DFT results

According to DFT-r2SCAN, Mg14AgSn (space group P4/mmm) has a volume per atom of 21.9 A^3/atom. According to DFT-r2SCAN, BaSr3Zn (space group Pm-3m) has a volume per atom of 51.5 A^3/atom. According to DFT-r2SCAN, Pd3Ga (space group Cmcm) has a volume per atom of 14.8 A^3/atom. At the DFT-r2SCAN level, HgSnF6 (space group R-3) shows a volume per atom of 15.2 A^3/atom. At the DFT-r2SCAN level, Nb2VMo3 (space group P4/mmm) shows a volume per atom of 15.9 A^3/atom. At the DFT-r2SCAN level, La3Ni2PtZn3 (space group P-62m) shows a volume per atom of 20.4 A^3/atom. At the DFT-r2SCAN level, ScMgPtAg (space group F-43m) shows a volume per atom of 17.6 A^3/atom. At the DFT-r2SCAN level, La3AuGeS7 (space group P63) shows a volume per atom of 23.4 A^3/atom. According to r2SCAN+U, TlHgCrF6 (space group P312) has a volume per atom of 18.0 A^3/atom. At the DFT-r2SCAN level, Y3Mg3PtCuZn (space group P-6) shows a volume per atom of 21.8 A^3/atom. At the DFT-r2SCAN level, Ni2Rh3Cu (space group C2/c) shows a volume per atom of 12.6 A^3/atom. At the r2SCAN+U level, CaCuP4O12 (space group C2/c) shows a volume per atom of 12.7 A^3/atom. According to DFT-r2SCAN, Nb3Fe8Ga (space group R3m) has a volume per atom of 13.3 A^3/atom. According to r2SCAN+U, Li2CeNpF8 (space group I-4) has a volume per atom of 13.4 A^3/atom. At the DFT-r2SCAN level, Y2Ni (space group Cmc21) shows a volume per atom of 24.5 A^3/atom. According to DFT-r2SCAN, Sr2MgNbO6 (space group Fm-3m) has a volume per atom of 12.8 A^3/atom. According to r2SCAN+rVV10, HfTeS (space group P3m1) has a volume per atom of 26.6 A^3/atom. According to DFT-r2SCAN, Hf4ZnC2Bi (space group P-6m2) has a volume per atom of 17.2 A^3/atom. At the DFT-r2SCAN level, ScTiCo (space group P-62m) shows a volume per atom of 16.4 A^3/atom. At the DFT-r2SCAN level, Ag6HgF12 (space group R-3) shows a volume per atom of 15.1 A^3/atom. At the DFT-r2SCAN level, Pd2Se3 (space group Pbcn) shows a volume per atom of 19.8 A^3/atom. According to r2SCAN+U, Fe5W(PO4)6 (space group P1) has a volume per atom of 12.3 A^3/atom. According to DFT-r2SCAN, Ba2Cu2Al3 (space group C2/m) has a volume per atom of 23.4 A^3/atom. At the DFT-r2SCAN level, PbGe(PO4)2 (space group C2/m) shows a volume per atom of 12.4 A^3/atom.